DFT results

Q: What does r²SCAN+D3(BJ) give for a substitutional iodine impurity at the sulfur site (site 1 of 3) in trigonal TiPt4S3Se7 [P3m1] (1 of 9 replaced)?
A: The density of states within about 0.4 eV of the Fermi level is 0.264 states/eV per atom.

Task: estimate the r²SCAN+SOC result for a substitutional nitrogen impurity at the carbon site in hexagonal zirconium ruthenium aluminum carbide Zr4RuAlC2 [P-6m2] (1 of 8 replaced).
Answer: density of states within about 0.4 eV of the Fermi level 0.509 states/eV per atom

Task: estimate the DFT (LDA) result for neutral magnesium on the nickel site in rhombohedral magnesium nickel oxide MgNiO3 [R-3] (supercell of 40 atoms).
Answer: net spin moment of the cell 2 μB and largest spin moment on one atom 0.244 μB

Task: estimate the optPBE-vdW result for a neutral Sn interstitial in BaCuSn [P63/mmc] (24-atom cell, from the pure elements) (remark: doubtful: it includes the strain energy of another functional's geometry).
Answer: formation energy 0.22 eV